Crystal  Space group  Theory  Result
Ag4OF2  I4/mmm  DFT (r2SCAN)  main component V$_{zz}$ of the EFG tensor at O 2.24 ×10²¹ V/m²; EFG asymmetry (O) 0.00; size of the O NMR quadrupolar coupling C$_Q$ 1.38 MHz; max. NQR freq. (O) 0.415 MHz; main component V$_{zz}$ of the EFG tensor at F 7.75 ×10²¹ V/m²; EFG asymmetry (F) 0.00
RuAsO$_4$  I4$_1$md, no. 109  DFT (r2SCAN)  main component V$_{zz}$ of the EFG tensor at Ru -11.7 ×10²¹ V/m²; EFG asymmetry (Ru) 0.74; size of the Ru NMR quadrupolar coupling C$_Q$ 130 MHz; max. NQR freq. (Ru) 35.9 MHz; main component V$_{zz}$ of the EFG tensor at As 7.07 ×10²¹ V/m²; EFG asymmetry (As) 0.48
C7H5ClO2Os  P21/c  r2SCAN+rVV10  main component V$_{zz}$ of the EFG tensor at Cl 22.6 ×10²¹ V/m²; EFG asymmetry (Cl) 0.04; size of the Cl NMR quadrupolar coupling C$_Q$ 44.6 MHz; max. NQR freq. (Cl) 22.3 MHz
PtLi$_2$H$_4$  I4/mmm, no. 139  DFT (r2SCAN)  main component V$_{zz}$ of the EFG tensor at Li 0.00 ×10²¹ V/m²; main component V$_{zz}$ of the EFG tensor at H 1.17 ×10²¹ V/m²; EFG asymmetry (H) 0.03; size of the H NMR quadrupolar coupling C$_Q$ 0.081 MHz; max. NQR freq. (H) 0.061 MHz
Sc4WRu5  P4/mmm  DFT (r2SCAN)  main component V$_{zz}$ of the EFG tensor at W -0.01 ×10²¹ V/m²
Ga$_4$CaBa$_3$  C2/m, no. 12  DFT (r2SCAN)  main component V$_{zz}$ of the EFG tensor at Ca -5.45 ×10²¹ V/m²; EFG asymmetry (Ca) 0.82; size of the Ca NMR quadrupolar coupling C$_Q$ 5.37 MHz; max. NQR freq. (Ca) 1.07 MHz; main component V$_{zz}$ of the EFG tensor at Ga -4.66 ×10²¹ V/m²; EFG asymmetry (Ga) 0.43
RuAu5Zn6  Cmmm  DFT (r2SCAN)  main component V$_{zz}$ of the EFG tensor at Ru 3.70 ×10²¹ V/m²; EFG asymmetry (Ru) 0.79; size of the Ru NMR quadrupolar coupling C$_Q$ 41.1 MHz; max. NQR freq. (Ru) 11.3 MHz
GaCoLaN  P4/nmm, no. 129  DFT (r2SCAN)  main component V$_{zz}$ of the EFG tensor at N -1.81 ×10²¹ V/m²; EFG asymmetry (N) 0.00; size of the N NMR quadrupolar coupling C$_Q$ 0.893 MHz; max. NQR freq. (N) 0.670 MHz